Simulation summary

cubic scandium oxide [Ia-3], F on the O site paired with Zr on the Sc site, charge 0, on the Sc site with 6 O at 2.08 to 2.16 Å, atom: O with 3 Sc at 2.13 to 2.17 Å, 1 Zr at 2.15 Å and 1 F at 2.76 Å, 2.2 Å from the defect | HSE06 ΔSCF on r2SCAN geometries (remark: such values missed their lab check) | binding-energy shift of the O 1s photoemission peak from its position in the defect-free material 0.33 eV
Nb(CH3O)2Cl3 + CH3OH → Nb(CH3O)3Cl2 + HCl (gas-phase protonolysis) | transition-state theory with Eckart tunneling on ωB97M-V//ωB97X-D3(BJ) (remark: this method missed its lab check on rates) | high-pressure-limit log₁₀(reaction efficiency per collision) at 100 °C -4.8 | high-pressure-limit log₁₀(reaction efficiency per collision) at 200 °C -4.9 | high-pressure-limit log₁₀(reaction efficiency per collision) at 300 °C -5.0 | high-pressure-limit log₁₀(reaction efficiency per collision) at 400 °C -5.0
otherwise clean InAs(110), reaction CH3* + H* → CH4(g) (recombinative desorption) at two bonded surface atoms (In-CH3 and As-H), 1.57 nm² cell | rev-vdW-DF2//r2SCAN+rVV10 (remark: r2SCAN+rVV10 missed its lab check on barriers) | reaction barrier 1.42 eV | reverse reaction barrier relative to the adsorbed product state 2.11 eV
3-atom palladium nucleus on the clean GaAs(110) surface, energetically preferred flat adsorption geometry | r2SCAN+rVV10 (remark: the flat form isn't level) | shortest intracluster Pd–Pd distance 2.78 Å | nearest-neighbour distance to surface Ga 2.46 Å | Bader charge transfer from the cluster to the support (positive when the cluster loses electrons) -0.58 e | sum of the Hirshfeld spin moments of the cluster atoms 0.0 μB | cluster adhesion energy referenced to the unrelaxed gas-phase cluster in its supported shape (positive means bound) 9.09 eV
amorphous indium-gallium oxide (2:1 In:Ga), O atom (bonded to 4 In at 2.10 to 2.33 Å), defect-free, melt-quenched sample 3 | r2SCAN with semicore states (remark: such values missed their lab check; a learned potential made the glass) | ¹⁷O C_Q 2.74 MHz
hydroxylated α-Al2O3(0001), with 15.3 bridging OH per nm², band of the O-H stretch of hydrogen-bonded OH bonded to two Al (one mode per cell) at the reacting site after the step O-SiMe3* + Al2Me6 → O-Al2Me5* + SiMe4 (earlier: SiMe3(NMe2) binds at O-H and loses NMe2 as HNMe2), 1.4 nm² cell | PBEsol (remark: not checked against measurements; the product may have lower forms) | absolute IR intensity A per cell (E-field perpendicular to the surface) 210 km/mol
amorphous oxide with a metal composition of In:Ga:Zn = 2:3:1, O atom (of a hydroxyl; neighbours Ga at 1.90 Å (which has 4 O), In at 2.25 Å (6 O), Zn at 2.25 Å (5 O); H at 0.970 Å; 0.97 Å from the defect) at an O vacancy holding two H (charge +2; as one H on metal and a hydroxyl; the missing O was bonded to 1 In, 2 Ga and 1 Zn; nearest metals Ga at 1.8 Å, Ga at 2.3 Å, In at 2.4 Å, Zn at 2.8 Å and Ga at 3.4 Å) | LAK on r2SCAN geometries (remark: such values missed their lab check; a learned potential made the glass) | ¹⁷O C_Q -6.61 MHz | quadrupolar asymmetry 0.23
α-cristobalite SiO2(101) slab bearing 4.9 single silanols (≡Si-OH) per square nanometer of surface, band of the antisymmetric Si-C stretch of CH3 bonded to Si (mixed with the rock of CH3 bonded to Si; skeletal bend at Si bonded to two C, N and O; one mode per cell) at the reacting site after the step O-H* + SiMe2(NMe2)2 → O-SiMe2(NMe2)* + HNMe2, computational cell 1.6 nm² in area | r2SCAN+rVV10 (remark: not checked against measurements; the product may have lower forms) | absolute IR intensity A per cell (E-field perpendicular to the surface) 5.6 km/mol
RuSi (ruthenium monosilicide) [Pm-3m], stretched along [111] with all other stress components relaxed to a constant 4 GPa hydrostatic pressure, stress and strain in excess of their hydrostatic values | r²SCAN | volume change at 1% tensile strain 0.3 % | volume change at 2.5% tensile strain 0.8 % | volume change at 5% tensile strain 1.7 % | volume change at 7.5% tensile strain 2.7 %
amorphous In-Ga oxide (In:Ga = 3:1), O atom (bonded to 4 In; 3.50 Å from the defect) at an O vacancy (charge 0; the missing O was bonded to 4 In; nearest metals In at 1.7 Å, In at 2.3 Å, In at 2.6 Å, In at 2.7 Å and Ga at 2.9 Å) | LAK on r2SCAN geometries (remark: such values missed their lab check; a learned potential made the glass; it may ionize in a larger cell) | ¹⁷O C_Q 0.89 MHz
TaB2 (tantalum diboride) [P6/mmm], Fe on the B site | optB86b-vdW on r2SCAN geometries (remark: not checked against measurements) | heat of solution of iron (references: bulk Fe and bulk B) 0.11 eV
beta-silicon nitride, Ir on the Si site, charge state +1, free-carrier scattering neglected, defect concentration 1 × 10²⁰ cm⁻³ | PBEsol (partly with r2SCAN force constants) + T-matrix and Boltzmann transport (remark: the same calculation in r2SCAN missed its lab check on dopants that give free carriers; the defect's scattering is probably a little low; this method makes the pure crystal's conductivity far too high) | average phonon-defect scattering rate at 2 THz due to force-constant changes only 1.7 ns⁻¹ | average phonon-defect scattering rate at 3 THz due to force-constant changes only 16 ns⁻¹ | average phonon-defect scattering rate at 4 THz due to force-constant changes only 39 ns⁻¹ | average phonon-defect scattering rate at 6 THz due to force-constant changes only 180 ns⁻¹ | average phonon-defect scattering rate at 8 THz due to force-constant changes only 130 ns⁻¹ | average phonon-defect scattering rate at 12 THz due to force-constant changes only 110 ns⁻¹
NO(ads) on Si0.5Ge0.5(100)-(2×1)-Cl, with two Cl per dimer, one on each atom, coverage 0.82 per nm², reacted: its N on 1 Ge and 1 Si, its O on 1 Si, inserted into a surface bond, and in the surface 2 Ge-Si bonds opened | RPBE-D3//r2SCAN+rVV10 (remark: not checked against measurements; one random arrangement of the alloy; other products may be lower) | reaction energy for chemisorption from the gas, with reaction at the surface (negative = exothermic) -0.44 eV
ordered Hf0.5Zr0.5O2 [Pc], F on the O site paired with La on the Hf site, polar orthorhombic phase, Hf and Zr in alternate (001) planes, charge +1, spin 1/2, on the O site with 1 Hf and 2 Zr at a mean 2.11 Å, about C1 symmetry, nucleus: Hf with 7 O at 2.02 to 2.27 Å, 2.1 Å from the atom with the most spin | r2SCAN on HSE06 geometries (remark: a lower, rearranged state exists; the isotropic part lacks core polarization) | isotropic hyperfine coupling constant of ¹⁷⁷Hf -22.2 MHz | dipolar ¹⁷⁷Hf hyperfine coupling constant T (A∥ = a_iso + 2T) -0.79 MHz
vacant As site close to the coherent, pseudomorphic In0.5Al0.5As/In0.5Ga0.5As(001) interface, depth in In0.5Al0.5As = 8.1 Å relative to interface 2, first-shell neighbours 2×Al, 2×In | TASK (remark: one site in one model; the same calculation in HSE06 missed its lab check) | (+1/-1) charge transition level above the VBM of In0.5Ga0.5As 0.67 eV
fluorinated bixbyite Y2O3(111) with 3.1 F/nm², reaction Y(OCH3)* + F* + CH3OH(g) → Y(OCH3)2* + HF(g) at a top Y atom (originally bonded to 3 O and 3 F), periodic surface cell, 1.94 nm² in area | rev-vdW-DF2//r2SCAN+rVV10 (remark: not checked against measurements) | reaction energy ΔE for taking up the ligand 0.52 eV
oxygen vacancy in amorphous mixed In–Y oxide, metal ratio In:Y = 5:1, n = 11 electron-trap sites, EF = E_CBM | r²SCAN (remark: a learned potential made the glass; not checked against measurements) | fraction of sites with stable charge state +2 91 % | fraction of sites with stable charge state 0 9 %
bare W(100), one impact of a neutral 25 eV He atom, incident along the normal, on a line that passes 0.55 Å from W at the top and 1.49 Å from W 1.5 Å below the top, slab at 0 K, depths below the host's highest atom, negative above it | r2SCAN molecular dynamics (remark: one trajectory, not a mean) | depth of the impinging particle after 0.4 fs of simulation time -3.47 Å | depth of the impinging particle after 2.2 fs of simulation time -2.82 Å | depth of the impinging particle after 4.1 fs of simulation time -2.17 Å | depth of the impinging particle after 6 fs of simulation time -1.52 Å | depth of the impinging particle after 8.5 fs of simulation time -0.83 Å | depth of the impinging particle after 11.1 fs of simulation time -0.86 Å
reaction SiH3N(CH3)2* → SiH2N(CH3)2* + H* on Si-terminated CoSi2(111) precovered with 1.3 iPr-amd per nm², 1.49 nm² cell, iPr-amd: N,N'-diisopropylacetamidinate | optB88-vdW//rev-vdW-DF2 (remark: the same calculation in rev-vdW-DF2 missed its lab check on clean surfaces' barriers; any barrier to entering the layer is left out) | transition-state energy relative to the gas-phase reactant 0.25 eV
MgZnO2 (Pmc21) with Mo on 3.12% of the Mg sites (6.6×10²⁰ cm⁻³), ordered alloy, periodic array of neutral dopants, at the undoped r2SCAN lattice, site symmetry 1 | r²SCAN (remark: not checked against measurements; another form is close in energy, and other methods may prefer it) | mean lattice strain Δa/a on cell relaxation 0.170 % | strain along the a axis on full cell relaxation 0.652 % | relative change in the b lattice constant if the cell were allowed to relax 0.190 % | c-axis lattice strain upon cell relaxation -0.330 % | lattice strain Δa/a0 normalised by the number of dopant atoms per unit volume 2.57 Å3 | calculated lattice-strain component of ΔEg upon doping -0.001 eV
unmodified HfO2(-111) in the monoclinic phase, ordered monolayer of the phosphonic acid C6H2F5O3P (R-PO(OH)2 → RPO3H* + H*, R = pentafluorophenyl, H* on a surface anion) | BEEF-vdW on rev-vdW-DF2 geometries (remark: this kind of calculation missed its lab check; at one density or more, protons moved, so the layer isn't quite the equation's product) | grafting density σ with the lower energy per molecule (tested at 2.29 and 3.44) 2.29 molecules/nm²
4H-SiC(0001) with a single hydrogen atom chemisorbed on each first-layer Si atom, etch step (*C)3Si• + SF4(g) → (*C)3SiF + SF3(g) (the dangling bond taking F from SF4), simulation box with 0.98 nm² in-plane area | transition-state theory on rev-vdW-DF2//r2SCAN+rVV10 (remark: r2SCAN+rVV10 missed its lab check on barriers; on the hexagonally stacked one of this polytype's two terraces; semilocal DFT tends to lower or remove radicals' barriers) | log10 of the forward rate per vacant site (s⁻¹) from the gas at a reactant partial pressure of 1 Torr and 25 °C 1.7 | log10 of the forward rate per vacant site (s⁻¹) from the gas at a reactant partial pressure of 1 Torr and 250 °C 2.1 | log10 of the forward rate per vacant site (s⁻¹) from the gas at a reactant partial pressure of 1 Torr and 600 °C 2.5 | log10 of the elementary-step rate constant in s⁻¹ from the adsorbed state at T = 25 °C 7.3 | log10 of the elementary-step rate constant in s⁻¹ from the adsorbed state at T = 250 °C 9.8 | log10 of the elementary-step rate constant in s⁻¹ from the adsorbed state at T = 600 °C 11.1
TaBr5·(CH3)2NNH2 adduct preceding gas-phase protolysis to Ta(CH3N(CH3)NH)Br4 and HBr, S = 0 | r2SCAN-D4//ωB97X-D3(BJ) (remark: not checked against measurements) | enthalpy at 298 K with respect to the infinitely separated reactants -104.2 kJ mol⁻¹
adsorbate-free Al(111) surface, ordered monolayer of the phosphonic acid C10H6F17O3P (R-PO(OH)2 → RPO3H* + ½ H2, R = 1H,1H,2H,2H-perfluorodecyl), areal density 2.42 nm⁻², 1-molecule supercell | rev-vdW-DF2 | number of gauche defects in the tails 0 per cell | mean number of adsorbate–substrate bonds 2 per molecule | mean d(O_mol–Al_surf) 1.93 Å